Calculated properties

* trilayer with MoS$_2$ (AbA) at the bottom, MoS$_2$ (BaB) in the middle and WS$_2$ (AbA) on top, stacking written from the bottom layer up, anion sites capitalized, lattice mismatch fully accommodated by strain: r2SCAN+rVV10 (remark: not checked against measurements) interlayer charge transfer (electrons moving from layer 1 up to layer 2) -0.07 ×10¹² cm⁻², interlayer charge transfer (electrons moving from layer 2 up to layer 3) -0.87 ×10¹² cm⁻²